First-principles data

Crystal; System; Functional; Remark; Result
a Ga dangling bond (backed by three N) with Mg in place of the Ga near the interface of Si3N4 on the polar faces of Al0.25Ga0.75N; 0.6 Å into the Al0.25Ga0.75N from interface 1, the metal face, (0001), of Al0.25Ga0.75N against Si3N4; HSE06 hybrid DFT; "one site in one model; the defect moves or rebonds away from this site; this method missed its lab check"; transition level above valence band of Al0.25Ga0.75N (0/-2) 3.40 eV
N vacancy close to the Al0.25Ga0.75N(0001)/Al2O3 interface; 3.5 Å inside Al0.25Ga0.75N from its N-polar (000-1) interface with Al2O3 (interface 2), bonded to 4 Ga; r2SCAN meta-GGA; "one site in one model; not converged with the cell's size; the same calculation in HSE06 missed its lab check"; transition level above valence band of Al0.25Ga0.75N (+3/+1) 0.46 eV
a Ga dangling bond (backed by three N) with added Cl near the interface of SiO2 on the polar faces of Al0.25Ga0.75N; 0.6 Å into the Al0.25Ga0.75N from interface 1, the metal face, (0001), of Al0.25Ga0.75N against SiO2; TASK; "one site in one model; one charge is only metastable; a lower structure may be missing; the passivant also bonds to other atoms; the passivant doesn't stay bonded at the defect; the defect moves or rebonds away from this site; a nearby site is lower; a lower state of another sort isn't counted; the same calculation in HSE06 missed its lab check"; "transition level above valence band of Al0.25Ga0.75N (0/-1) 3.86 eV; transition level above valence band of Al0.25Ga0.75N (0/-2) 3.76 eV"